DFT results

## polar dissociation of an isolated NbI₄ molecule to NbI₃⁺ and I⁻ by electron impact
r2SCAN-D4//ωB97X-D3(BJ) results
remark: not checked against measurements
thermochemical threshold energy at 0 K: 7.20 eV

## gas-phase dissociative ionization e⁻ + GaF3(SMe2) → GaF2(SMe2) + F⁺ + 2 e⁻
ωB97M-V//ωB97X-D3(BJ) results
remark: not checked against measurements
thermochemical threshold energy at 0 K: 22.91 eV

## gas-phase dissociative ionization e⁻ + Te(NMe2)2 → Te(NMe2) + NMe2⁺ + 2 e⁻
B2GP-PLYP-D3(BJ)//ωB97X-D3(BJ) results
remark: not checked against measurements; a ground state's spin is unsure; the ion is taken intact, though it has a lower isomer
thermochemical threshold energy at 0 K: 10.55 eV

## the gas-phase dissociative electron attachment e⁻ + AlMe2(CH2tBu) → AlMe2 + CH2tBu⁻
ωB97M-V//ωB97X-D3(BJ) results
remark: not checked against measurements
thermochemical threshold energy at 0 K: 3.37 eV

## the gas-phase dissociative ionization e⁻ + Al(iBu)2 → Al(iBu)⁺ + iBu + 2 e⁻
r2SCAN-D4//ωB97X-D3(BJ) results
remark: not checked against measurements
thermochemical threshold energy at 0 K: 8.84 eV

## gas-phase dissociative ionization e⁻ + FeMe2 → FeMe⁺ + CH3 + 2 e⁻
ωB97M-V//ωB97X-D3(BJ) results
remark: not checked against measurements
thermochemical threshold energy at 0 K: 9.71 eV

## gas-phase dissociative electron attachment e⁻ + Hf(NMe2)2(OH) → Hf(NMe2)(OH) + NMe2⁻
ωB97M-V//ωB97X-D3(BJ) results
remark: not checked against measurements
thermochemical threshold energy at 0 K: 3.16 eV

## gas-phase dissociative electron attachment e⁻ + SnMeF2 → SnF2⁻ + CH3
CCSD(T)//ωB97X-D3(BJ) results
remark: not checked against measurements
thermochemical threshold energy at 0 K: -0.34 eV

## dissociation of an isolated InH₃(PH₃) molecule into InH₂(PH₃) and H⁻ upon capture of a free electron
r2SCAN-D4//ωB97X-D3(BJ) results
remark: not checked against measurements
thermochemical threshold energy at 0 K: 2.29 eV

## gas-phase dissociative attachment (e + Rh(SiH₃)(CO)₂ → SiH₃⁻ + Rh(CO)₂)
PBE0-D3(BJ)//ωB97X-D3(BJ) results
remark: not checked against measurements
thermochemical threshold energy at 0 K: 1.47 eV

## gas-phase DEA reaction HfF₃(OH) + e⁻ → HfF₂(OH)⁻ + F
PBE0-D3(BJ)//ωB97X-D3(BJ) results
remark: not checked against measurements
thermochemical threshold energy at 0 K: 5.90 eV

## gas-phase dissociative ionization e⁻ + ZnH(NEtMe) → ZnH⁺ + NEtMe + 2 e⁻
CCSD(T)//ωB97X-D3(BJ) results
remark: not checked against measurements
thermochemical threshold energy at 0 K: 11.08 eV

## gas-phase EI fragmentation SnH₂I₂ + e⁻ → [SnHI₂]⁺ + H + 2e⁻
PBE0-D3(BJ)//ωB97X-D3(BJ) results
remark: not checked against measurements
thermochemical threshold energy at 0 K: 10.36 eV

## gas-phase dissociative electron attachment e⁻ + AsPhCl2 → AsPhCl + Cl⁻
B2GP-PLYP-D3(BJ)//ωB97X-D3(BJ) results
remark: not checked against measurements
thermochemical threshold energy at 0 K: -0.30 eV

## gas-phase DEA reaction BCl₂(OH₂) + e⁻ → BCl(OH₂)⁻ + Cl
r2SCAN-D4//ωB97X-D3(BJ) results
remark: not checked against measurements
thermochemical threshold energy at 0 K: 3.48 eV

## dissociation of an isolated AuCl(C₂H₄) molecule into Au(C₂H₄) and Cl⁻ upon capture of a free electron
PBE0-D3(BJ)//ωB97X-D3(BJ) results
remark: not checked against measurements
thermochemical threshold energy at 0 K: 1.00 eV

## the gas-phase dissociative ionization e⁻ + SiFCl2 → SiCl2 + F⁺ + 2 e⁻
B2GP-PLYP-D3(BJ)//ωB97X-D3(BJ) results
remark: not checked against measurements
thermochemical threshold energy at 0 K: 22.01 eV

## electron-induced heterolytic dissociation SnF₄(AsH₃) → SnF₄⁻ + AsH₃⁺ in the gas phase
ωB97M-V//ωB97X-D3(BJ) results
remark: not checked against measurements
thermochemical threshold energy at 0 K: 7.65 eV

## gas-phase dissociative ionization e⁻ + C6H5F → Ph⁺ + F + 2 e⁻, parent molecule: fluorobenzene
ωB97M-V//ωB97X-D3(BJ) results
thermochemical threshold energy at 0 K: 13.60 eV

## the gas-phase ion-pair formation e⁻ + GeEt4 → GeEt3⁺ + C2H5⁻ + e⁻
ωB97M-V//ωB97X-D3(BJ) results
remark: not checked against measurements
thermochemical threshold energy at 0 K: 9.53 eV

## gas-phase dissociative electron attachment e⁻ + SrCp2 → SrCp + Cp⁻
B2GP-PLYP-D3(BJ)//ωB97X-D3(BJ) results
remark: not checked against measurements
thermochemical threshold energy at 0 K: 2.09 eV

## the gas-phase dissociative electron attachment e⁻ + SnFI3 → SnFI2⁻ + I
B2GP-PLYP-D3(BJ)//ωB97X-D3(BJ) results
remark: not checked against measurements
thermochemical threshold energy at 0 K: -1.59 eV

## electron-induced fragmentation of a free Sb(NH₂) molecule into a singly charged antimony cation, neutral NH₂ and 2 outgoing electrons
ωB97M-V//ωB97X-D3(BJ) results
remark: not checked against measurements; a ground state's spin is unsure; an atom's spin-orbit lowering may be too small
thermochemical threshold energy at 0 K: 10.97 eV

## gas-phase dissociative electron attachment e⁻ + Nb(NtBu)H2 → Nb(NtBu)H + H⁻
B2GP-PLYP-D3(BJ)//ωB97X-D3(BJ) results
remark: not checked against measurements
thermochemical threshold energy at 0 K: 2.44 eV

## ionizing electron–AsH₂(NCO) collision producing AsH₂ + NCO⁺ + 2e in the gas phase
B2GP-PLYP-D3(BJ)//ωB97X-D3(BJ) results
remark: not checked against measurements
thermochemical threshold energy at 0 K: 14.98 eV

## gas-phase dissociative ionization e⁻ + TiCl(NMe2) → TiCl + NMe2⁺ + 2 e⁻
r2SCAN-D4//ωB97X-D3(BJ) results
remark: not checked against measurements; a ground state's spin is unsure; the ion is taken intact, though it has a lower isomer
thermochemical threshold energy at 0 K: 12.11 eV

## gas-phase ion-pair formation e⁻ + TaCl2(OMe) → TaCl2⁻ + OCH3⁺ (rearranged) + e⁻
PBE0-D3(BJ)//ωB97X-D3(BJ) results
remark: not checked against measurements; a ground state's spin is unsure
thermochemical threshold energy at 0 K: 10.85 eV

## the gas-phase dissociative electron attachment e⁻ + BMe2(SiCl3) → BMe2⁻ + SiCl3
PBE0-D3(BJ)//ωB97X-D3(BJ) results
remark: not checked against measurements
thermochemical threshold energy at 0 K: 3.81 eV

## dissociation of an isolated ZrCl₃Br molecule into ZrCl₃ and Br⁻ upon capture of a free electron
r2SCAN-D4//ωB97X-D3(BJ) results
remark: not checked against measurements
thermochemical threshold energy at 0 K: 0.97 eV

## gas-phase dissociative ionization e⁻ + 4-NCC6H4NH2 → C7H5N2 (SMILES N#Cc1ccc([NH])cc1) + H⁺ + 2 e⁻, parent molecule: 4-aminobenzonitrile
B2GP-PLYP-D3(BJ)//ωB97X-D3(BJ) results
remark: this method's mean absolute error is over its lab check's limit; spin-contaminated
thermochemical threshold energy at 0 K: 17.70 eV

## neutral loss of NH₂ on electron ionization of gaseous GaH₂(NH₂) (products: GaH₂⁺ + NH₂ + 2 e⁻)
CCSD(T)//ωB97X-D3(BJ) results
remark: not checked against measurements
thermochemical threshold energy at 0 K: 11.04 eV

## gas-phase dissociative electron attachment e⁻ + Mg(thd)2 → Mg(thd)⁻ + thd, thd: 2,2,6,6-tetramethyl-3,5-heptanedionato
B2GP-PLYP-D3(BJ)//ωB97X-D3(BJ) results
remark: not checked against measurements
thermochemical threshold energy at 0 K: 5.10 eV